Computed values

crystal; method; remark; reaction energy at infinite separation of the adsorbed species [eV]
bond scission of adsorbed IrO(CH2CHCH2) that gives Ir(CH2CHCH2)* and O* on iridium (100); rev-vdW-DF2; this method puts whole depositions too far uphill; -0.09
bond scission of adsorbed CH4 that gives CH3* and H* on rhodium (100); rev-vdW-DF2; not checked against measurements; -0.12